First-principles data

With DFT (r2SCAN), we obtain for CeTh$_{5}$S$_{6}$ (C2/m) a magnitude of the spin contribution to the cerium magnetic moment in the presence of SOC of 0.89 μ_B and a net μ$_{spin}$ (SOC) of 0.95 μB per formula unit.
With r²SCAN+U+rVV10, we obtain for Mg$_{2}$VI$_{6}$ (P-31m) a magnitude of the spin contribution to the vanadium magnetic moment in the presence of SOC of 2.69 μ_B.
With DFT (r2SCAN), we obtain for WMo$_{6}$Cr (P4/mmm) a magnitude of the spin contribution to the chromium magnetic moment in the presence of SOC of 1.28 μ_B and a net μ$_{spin}$ (SOC) of 0.42 μB per formula unit.
With DFT (r2SCAN), we obtain for NiPd12Pt3 (P4/mmm) a magnitude of the spin contribution to the nickel magnetic moment in the presence of SOC of 1.14 μ_B, a magnitude of the spin contribution to the platinum magnetic moment in the presence of SOC of 0.27 μ_B and a net μ$_{spin}$ (SOC) of 5.20 μB per formula unit.